According to OFR2, La5YO9 (space group P31m, no. 157) has a volume of 16 Å^3/atom.

According to vdW-DF-cx, K3P (space group P63/mmc, no. 194) (ε_biax = +3.6% in the (0001) plane) has a volume of 37 Å^3/atom.

At the r²SCAN+rVV10 level, LaHgAsO (space group P4/nmm) (remark: doubtful: it includes the strain energy of another functional's geometry) shows an E_form of -1.9 eV/atom.

At the r2SCAN level, Li3AgBr4 (space group I-42m, no. 121) (remark: doubtful) shows a reciprocal of the direction-averaged inverse hole effective mass of 1.457 m₀.

According to PBEsol, ordered Cs0.5K0.5GeF3 (space group Pm, no. 6) has a lowest ω_opt(Γ) (< 0 if imaginary) of 29.56 1/cm.

At the vdW-DF2 level, GaB2N2P (space group I-4m2, no. 119) shows an electron band mass of 0.45 m₀.

At the PBEsol level, MgTiIrGa (space group F-43m, no. 216) (remark: doubtful) shows a total (electronic + ionic) dielectric constant of 37.

According to PET-OMAD-S (machine-learned potential), Rb2BaMgSb2 (space group P-4m2) (remark: without LO-TO splitting) has a top zone-centre optical mode of 163 1/cm.